At the r2SCAN+D3(BJ) level, the point defect Pb_Sb (3-fold site) in Sb4Te7Y (P-3m1) (1 in 12) shows a lattice parameter a of 4.336 Å, a c-axis length of 24.36 Å, a ⟨d⟩ from the doped site to its 3 NNs of 3.162 Å and a relative change in volume per atom of 0.989 %.

According to LDA, a (001) thin film of In2Zr (about 14 Å thick, with Sn for the outermost In) has a density of states within about 0.2 eV of the Fermi energy of 0.502 states/eV per atom.

According to r²SCAN, Au2In4Mg3 (C2/m) (remark: doubtful: it includes the strain energy of another functional's geometry) has an E_f of -0.3 eV per atom.

At the r²SCAN level, NbPt2 (I4/mmm) shows an E_f of -0.7 eV per atom.